{"compound": "Cs4Mg3Br4Cl6", "space_group": "Cmce", "system": "temperature: 300", "method": "Boltzmann equation in PET-MAD, on a structure that the potential relaxed and DFT didn't", "off-diagonal share of the lattice thermal conductivity at 300 K in an MLIP-based BTE calculation [%]": 46.00, "fraction of the scattering of heat-carrying phonons arising from four-phonon (4ph) processes at 300 K in a Boltzmann transport calculation with a machine learning interatomic potential (MLIP) [%]": 16.3, "phonon mean-free-path at a normalised accumulated thermal conductivity of 0.5 at 300 K (Peierls–Boltzmann equation, ML interatomic potential) [nm]": 5.5, "lattice thermal conductivity along the a axis at 300 K from the Boltzmann transport equation with a machine learning interatomic potential [W/m·K]": 0.36, "MLIP-based phonon thermal conductivity in the b direction at 300 K from Boltzmann transport theory [W/m·K]": 0.26, "c-axis lattice thermal conductivity at 300 K from the Boltzmann transport equation with a machine-learned potential [W/m·K]": 0.41}
{"compound": "MgZnS2", "space_group": "R3m", "system": "temperature: 300", "method": "Boltzmann equation in PET-MAD, on a structure that the potential relaxed and DFT didn't", "off-diagonal share of the lattice thermal conductivity at 300 K in an MLIP-based BTE calculation [%]": 0.80, "fraction of the scattering of heat-carrying phonons arising from four-phonon (4ph) processes at 300 K in a Boltzmann transport calculation with a machine learning interatomic potential (MLIP) [%]": 8.5, "phonon mean-free-path at a normalised accumulated thermal conductivity of 0.5 at 300 K (Peierls–Boltzmann equation, ML interatomic potential) [nm]": 111.1, "lattice thermal conductivity along the a axis at 300 K from the Boltzmann transport equation with a machine learning interatomic potential [W/m·K]": 19.80, "MLIP-based phonon thermal conductivity in the b direction at 300 K from Boltzmann transport theory [W/m·K]": 19.80, "c-axis lattice thermal conductivity at 300 K from the Boltzmann transport equation with a machine-learned potential [W/m·K]": 15.69}
{"compound": "scandium borate", "space_group": "R-3c", "system": "temperature: 300", "method": "Boltzmann equation in PET-MAD, on a structure that the potential relaxed and DFT didn't", "off-diagonal share of the lattice thermal conductivity at 300 K in an MLIP-based BTE calculation [%]": 2.66, "fraction of the scattering of heat-carrying phonons arising from four-phonon (4ph) processes at 300 K in a Boltzmann transport calculation with a machine learning interatomic potential (MLIP) [%]": 6.1, "phonon mean-free-path at a normalised accumulated thermal conductivity of 0.5 at 300 K (Peierls–Boltzmann equation, ML interatomic potential) [nm]": 30.0, "lattice thermal conductivity along the a axis at 300 K from the Boltzmann transport equation with a machine learning interatomic potential [W/m·K]": 16.08, "MLIP-based phonon thermal conductivity in the b direction at 300 K from Boltzmann transport theory [W/m·K]": 16.08, "c-axis lattice thermal conductivity at 300 K from the Boltzmann transport equation with a machine-learned potential [W/m·K]": 17.00}
{"compound": "Lu2MgO4", "space_group": "Fd-3m", "system": "temperature: 300", "method": "Boltzmann equation in PET-OMat, on a structure that the potential relaxed and DFT didn't", "off-diagonal share of the lattice thermal conductivity at 300 K in an MLIP-based BTE calculation [%]": 4.05, "fraction of the scattering of heat-carrying phonons arising from four-phonon (4ph) processes at 300 K in a Boltzmann transport calculation with a machine learning interatomic potential (MLIP) [%]": 3.4, "phonon mean-free-path at a normalised accumulated thermal conductivity of 0.5 at 300 K (Peierls–Boltzmann equation, ML interatomic potential) [nm]": 114.5, "lattice thermal conductivity along the a axis at 300 K from the Boltzmann transport equation with a machine learning interatomic potential [W/m·K]": 12.47, "MLIP-based phonon thermal conductivity in the b direction at 300 K from Boltzmann transport theory [W/m·K]": 12.47, "c-axis lattice thermal conductivity at 300 K from the Boltzmann transport equation with a machine-learned potential [W/m·K]": 12.47}
{"compound": "indium tellurate", "space_group": "P4_2/mnm", "system": "temperature: 300", "method": "Boltzmann equation in PET-MAD, on a structure that the potential relaxed and DFT didn't", "off-diagonal share of the lattice thermal conductivity at 300 K in an MLIP-based BTE calculation [%]": 2.03, "fraction of the scattering of heat-carrying phonons arising from four-phonon (4ph) processes at 300 K in a Boltzmann transport calculation with a machine learning interatomic potential (MLIP) [%]": 5.8, "phonon mean-free-path at a normalised accumulated thermal conductivity of 0.5 at 300 K (Peierls–Boltzmann equation, ML interatomic potential) [nm]": 60.2, "lattice thermal conductivity along the a axis at 300 K from the Boltzmann transport equation with a machine learning interatomic potential [W/m·K]": 18.58, "MLIP-based phonon thermal conductivity in the b direction at 300 K from Boltzmann transport theory [W/m·K]": 18.58, "c-axis lattice thermal conductivity at 300 K from the Boltzmann transport equation with a machine-learned potential [W/m·K]": 18.54}
{"compound": "ordered Mg0.625Zn0.375Se2", "space_group": "R-3", "system": "temperature: 300", "method": "Boltzmann equation in PET-MAD, on a structure that the potential relaxed and DFT didn't", "off-diagonal share of the lattice thermal conductivity at 300 K in an MLIP-based BTE calculation [%]": 17.25, "fraction of the scattering of heat-carrying phonons arising from four-phonon (4ph) processes at 300 K in a Boltzmann transport calculation with a machine learning interatomic potential (MLIP) [%]": 9.7, "phonon mean-free-path at a normalised accumulated thermal conductivity of 0.5 at 300 K (Peierls–Boltzmann equation, ML interatomic potential) [nm]": 24.7, "lattice thermal conductivity along the a axis at 300 K from the Boltzmann transport equation with a machine learning interatomic potential [W/m·K]": 1.68, "MLIP-based phonon thermal conductivity in the b direction at 300 K from Boltzmann transport theory [W/m·K]": 1.68, "c-axis lattice thermal conductivity at 300 K from the Boltzmann transport equation with a machine-learned potential [W/m·K]": 1.91}
{"compound": "CsRbHfO3", "space_group": "C2/c", "system": "temperature: 300", "method": "Boltzmann equation in PET-MAD, on a structure that the potential relaxed and DFT didn't", "off-diagonal share of the lattice thermal conductivity at 300 K in an MLIP-based BTE calculation [%]": 25.00, "fraction of the scattering of heat-carrying phonons arising from four-phonon (4ph) processes at 300 K in a Boltzmann transport calculation with a machine learning interatomic potential (MLIP) [%]": 13.0, "phonon mean-free-path at a normalised accumulated thermal conductivity of 0.5 at 300 K (Peierls–Boltzmann equation, ML interatomic potential) [nm]": 3.0, "lattice thermal conductivity along the a axis at 300 K from the Boltzmann transport equation with a machine learning interatomic potential [W/m·K]": 0.77, "MLIP-based phonon thermal conductivity in the b direction at 300 K from Boltzmann transport theory [W/m·K]": 0.87, "c-axis lattice thermal conductivity at 300 K from the Boltzmann transport equation with a machine-learned potential [W/m·K]": 1.84}
{"compound": "TaAsO5", "space_group": "P-1", "system": "temperature: 300", "method": "Boltzmann equation in PET-MAD, on a structure that the potential relaxed and DFT didn't", "off-diagonal share of the lattice thermal conductivity at 300 K in an MLIP-based BTE calculation [%]": 2.00, "fraction of the scattering of heat-carrying phonons arising from four-phonon (4ph) processes at 300 K in a Boltzmann transport calculation with a machine learning interatomic potential (MLIP) [%]": 3.0, "phonon mean-free-path at a normalised accumulated thermal conductivity of 0.5 at 300 K (Peierls–Boltzmann equation, ML interatomic potential) [nm]": 67.1, "lattice thermal conductivity along the a axis at 300 K from the Boltzmann transport equation with a machine learning interatomic potential [W/m·K]": 11.31, "MLIP-based phonon thermal conductivity in the b direction at 300 K from Boltzmann transport theory [W/m·K]": 12.57, "c-axis lattice thermal conductivity at 300 K from the Boltzmann transport equation with a machine-learned potential [W/m·K]": 18.64}